Calculations on the point defect Ta<sub>Hf</sub> in HfMoCr<sub>4</sub> (space group F-43m) (1 in 4) with r2SCAN yield a density of states within about 0.4 eV of the Fermi level of 1.051 states/eV per atom.
With HSE06, we obtain for the point defect Cd<sub>Mg</sub> (site 1 of 2) in Mg<sub>3</sub>HfAu<sub>4</sub> (space group P4/mmm) (1 in 12) a density of states within about 0.4 eV of the Fermi level of 0.380 states/eV per atom.